| compound | symmetry | system | method | result |
|---|---|---|---|---|
| rhombohedral GeSSnTe | R3m | (0001)-plane biaxial strain: -3.6% | CHGNet 0.3.0 (machine-learned potential) | frequency of the lowest Γ-point optical mode (negative values denote imaginary frequencies) -69.19 cm^-1 |
| monoclinic GePd4Si3 | Pm | - | SevenNet-l3i5 (machine-learned potential) | cell volume per atom 15.5 Å3/atom |